With r2SCAN + Landauer transport, we obtain for the asymmetric 44.4° grain boundary (1 -11 5)/(-1 -1 1) (Σ21) in fluorite NiSi2 (remark: this method missed its lab check on pure metals' clean boundaries) a specific resistance of 4.18 fΩ m², a mean electron reflection probability (incident from the (1 -11 5) grain) of 69.0 %, a mean electron reflection probability (incident from the (-1 -1 1) grain) of 70.6 % and a Landauer conductance per area of 0.1669 ×10¹⁵ S/m².
Calculations on the Σ3 (112)[1-10] symmetric tilt grain boundary (coherent twin) in bcc Ta with LAK + Landauer transport (remark: the same calculation in r2SCAN missed its lab check) yield a specific resistance of 0.371 fΩ m², a mean electron reflection probability of 37.8 % and a Landauer conductance per area of 1.021 ×10¹⁵ S/m².
Calculations on the Σ5 (430)/(100)[001] asymmetric tilt grain boundary in fcc Au with r2SCAN + Landauer transport (remark: this method missed its lab check) yield a specific resistance of 0.279 fΩ m², a mean electron reflection probability (incident from the (430) grain) of 21.2 %, a mean electron reflection probability (incident from the (100) grain) of 18.4 % and a Landauer conductance per area of 0.7084 ×10¹⁵ S/m².
With PBEsol + Landauer transport, we obtain for the rock-salt TiN(001) / C11b MoSi2(110) junction (from bottom to top, interface supercell of 12:6 surface cells, strain no more than 2%, close-packed rows 3° off those of the crystal before) (remark: the same calculation in r2SCAN missed its lab check on sharp joins of pure metals; an idealized interface; sensitive to the cell, as the crystal has few channels) a specific resistance of 7.58 fΩ m², a mean electron reflection probability (incident from the lower TiN) of 92.7 %, a mean electron reflection probability (incident from the upper MoSi2) of 30.4 % and a Landauer conductance per area of 0.08122 ×10¹⁵ S/m².